Computed values

## monoclinic zirconium dioxide (P21/c, #14), Zr vacancy defect (Vac_Zr), charge -1, spin 1/2, about C1 symmetry, nucleus: Zr with 7 O at 2.03 to 2.29 Å, 3.13 Å from the atom with the most spin
PBEsol on HSE06 geometries results
remark: the state is in doubt
⁹¹Zr nuclear quadrupole coupling constant (NQCC): 20.5 MHz
net spin within the atom's Voronoi cell: 0.003 electrons

## ordered Hf0.5Zr0.5O2 (Pc, #7), Fe on the Hf site (Fe_Hf), polar orthorhombic phase, Hf and Zr in alternate (001) planes, charge 0, spin 3, about C1 symmetry, nucleus: Zr with 7 O at 2.02 to 2.29 Å, 3.69 Å from the atom with the most spin
PBEsol on HSE06 geometries results
remark: not checked against measurements; a lower, rearranged state exists; not a gapped ground state in this method
⁹¹Zr nuclear quadrupole coupling constant (NQCC): 21.4 MHz